Calculated properties

Within r2SCAN meta-GGA, SrLu3Zr8N12 in P2/m is found to have a shear modulus of 157 GPa and a Young's modulus of 382 GPa.

Within r2SCAN+rVV10, MgZn7Se8 in F-43m is found to have a shear modulus of 27 GPa and a Young's modulus of 72 GPa.

Ni3Fe in #194 was studied in r2SCAN meta-GGA, where its shear modulus equals 98 GPa and its Young's modulus equals 255 GPa.

Within r2SCAN meta-GGA, AgCu2Ti3 in #129 is found to have a shear modulus of 45 GPa and a Young's modulus of 121 GPa.

Within r2SCAN meta-GGA, Bi4ZnPd15 in #123 is found to have a shear modulus of 39 GPa and a Young's modulus of 108 GPa.

Within GGA-PBEsol, HfGeSi in #63 is found to have a shear modulus of 88 GPa and a Young's modulus of 215 GPa.

Hf5H4S2 in #139 was studied in r2SCAN meta-GGA, where its shear modulus equals 67 GPa and its Young's modulus equals 169 GPa.

Within r2SCAN meta-GGA, K6Rb6Cs2Si4Te3F24 in #166 is found to have a shear modulus of 8 GPa and a Young's modulus of 21 GPa.

Within r2SCAN meta-GGA, ZnAl4P2Se4 in C222 is found to have a shear modulus of 34 GPa and a Young's modulus of 85 GPa.

Within r2SCAN meta-GGA, Ga6La4O15 in #46 is found to have a shear modulus of 51 GPa and a Young's modulus of 135 GPa.

Within r2SCAN meta-GGA, Ta2TiN3 in #194 is found to have a shear modulus of 211 GPa and a Young's modulus of 521 GPa.

Within r2SCAN+rVV10, CaCs7Te5F23 in #2 is found to have a shear modulus of 7 GPa and a Young's modulus of 18 GPa.

Within r2SCAN meta-GGA, TaRhNiTe2 in #62 is found to have a shear modulus of 17 GPa and a Young's modulus of 45 GPa.

NiYSi in #62 was studied in r2SCAN meta-GGA, where its shear modulus equals 66 GPa and its Young's modulus equals 167 GPa.

Within r2SCAN meta-GGA, Cs2Ta3IO12 in P4332 is found to have a shear modulus of 87 GPa and a Young's modulus of 212 GPa.

Within r2SCAN meta-GGA, Zr6Bi2O15 in #4 is found to have a shear modulus of 61 GPa and a Young's modulus of 156 GPa.

Pb2Sc14N10S3 in P-6m2 was studied in r2SCAN meta-GGA, where its shear modulus equals 96 GPa and its Young's modulus equals 231 GPa.

Within r2SCAN meta-GGA, Cu2GdO4 in #15 is found to have a shear modulus of 66 GPa and a Young's modulus of 176 GPa.

Within r2SCAN meta-GGA, GaZnRh2 in #225 is found to have a shear modulus of 96 GPa and a Young's modulus of 250 GPa.

rutile-type ZrO2 in #136 was studied in r2SCAN meta-GGA, where its shear modulus equals 99 GPa and its Young's modulus equals 257 GPa. In the lab, ZrO2 (monoclinic, P21/c) shows a shear modulus of 97 GPa (polycrystal, extrapolated to zero porosity). In the lab, ZrO2 (phase not stated) shows a Young's modulus of 200 GPa (structural ceramic).

La3Te3S in #161 was studied in r2SCAN+rVV10, where its shear modulus equals 25 GPa and its Young's modulus equals 64 GPa.

Within r2SCAN meta-GGA, VNb2Se4 in #11 is found to have a shear modulus of 42 GPa and a Young's modulus of 103 GPa.

W8TaCsSe6S12 in #194 was studied in r2SCAN+rVV10, where its shear modulus equals 20 GPa and its Young's modulus equals 49 GPa.

Ta2Re3Si in P63/mmc was studied in r2SCAN meta-GGA, where its shear modulus equals 85 GPa and its Young's modulus equals 234 GPa.

Within r2SCAN meta-GGA, Dy2O2Se in #164 is found to have a shear modulus of 70 GPa and a Young's modulus of 176 GPa.

Mn2ZrTe4 in P21/m was studied in r2SCAN+rVV10, where its shear modulus equals 25 GPa and its Young's modulus equals 64 GPa.

GaNiLa2O6 in #12 was studied in r2SCAN+U, where its shear modulus equals 63 GPa and its Young's modulus equals 167 GPa.

Within r2SCAN+U, V4NbMg4P15O48 in #1 is found to have a shear modulus of 42 GPa and a Young's modulus of 103 GPa.

Within r2SCAN+U, Ni2CuLaSr2Te2O12 in #4 is found to have a shear modulus of 56 GPa and a Young's modulus of 143 GPa.

Within r2SCAN+rVV10, MgAg2SiTe4 in #82 is found to have a shear modulus of 14 GPa and a Young's modulus of 37 GPa.

Within r2SCAN meta-GGA, ordered Co3Ga0.5Al0.5B3 in #63 is found to have a shear modulus of 107 GPa and a Young's modulus of 276 GPa.

Within r2SCAN+rVV10, SbO5As in #85 is found to have a shear modulus of 89 GPa and a Young's modulus of 213 GPa.